Simulation summary

## ZrS [P-62m]
DFT-PBEsol results
density of states N(E) averaged over approximately E$_F$ ± 0.2 eV: 0.330 states/eV per atom
Voigt–Reuss–Hill shear modulus: 54.77 GPa
E$_{VRH}$: 143.9 GPa
elastic constant C$_{11}$: 176.6 GPa
elastic constant C$_{12}$: 108.9 GPa
elastic constant C$_{13}$: 89.42 GPa

## Ba2 S6 Sn1 Ti1 [P4mm, no. 99], ε$_{biax}$ = -2.4% in the (001) plane, all other strains zero
DFT-r2SCAN results
density of states N(E) averaged over approximately E$_F$ ± 0.2 eV: 0.174 states/eV per atom
strain energy per atom: 15.20 meV/atom
mean biaxial stress (tension positive): -3.972 GPa

## P [Pm-3m], at 5 GPa
r²SCAN+D3(BJ) results
density of states N(E) averaged over approximately E$_F$ ± 0.2 eV: 0.278 states/eV per atom
mean Fermi speed: 16.84 10⁵ m/s

## Ag1 Co1 Cu1 Sn1 [Pmmm, no. 47], [010], [100] shear strain component = +1.5%
DFT-PBEsol results
density of states N(E) averaged over approximately E$_F$ ± 0.2 eV: 0.641 states/eV per atom
mean Fermi speed: 3.673 10⁵ m/s
strain energy per atom: 0.929 meV/atom
shear stress τ: 1.380 GPa